Calculations on Ti2NiIr9 (P4/mmm) with r²SCAN yield an absorption of a small sphere in water (400 to 700 nm) of 7.9 μm²/μm³ and an absorption of a small sphere in water (700 to 1350 nm) of 3.1 μm²/μm³.
Calculations on LaCrO4 (I41/amd) with r²SCAN+U yield an energy of formation of -2.79 eV per atom.